Computed values

RuBiSr2O6 [#14] by DFT (r2SCAN) -> shear modulus 56.7 GPa, modulus of elasticity 150 GPa, Poisson ratio (ν) 0.32, density 6.77 g/cm³, bulk modulus of elasticity 138 GPa, A_U 0.48
C30H30Gd2N2O16 [#2], 155Gd Mössbauer spectroscopy by r2SCAN+rVV10 -> Gd isomer shift relative to the SmPd3 source 0.57 mm/s, Gd Mössbauer quadrupole coupling constant e²qQ -2.28 mm/s, EFG tensor eigenvalue V_zz for Gd -5.18 ×10²¹ V/m², electric field gradient asymmetry η at the gadolinium nucleus 0.95